According to PBEsol ΔSCF on r2SCAN+rVV10 geometries, a surface Hf atom (bonded to 6 O, and to N of the adsorbate; 1.5 Å below the adsorbate-free surface's top heavy atom; one of 2 alike) beside the adsorbed product of the step O-H* + W(NtBu)2(NMe2)2 → O-W(NtBu)2(NMe2)* + HNMe2 on hydroxylated m-HfO2(-111) with terminal and bridging OH coverages of 2.3 and 2.3 nm⁻² (areal coverage of 0.76 per square nanometer) (remark: its lab check passed, but had no case like this; its calibration, in a metal, may not carry over; the product may have lower forms; less sure for a transition metal in a compound) has a core-level Hf 4f7/2 binding energy (from the vacuum level of the adsorbate-free surface, calibrated to one measured line) of 20.98 eV.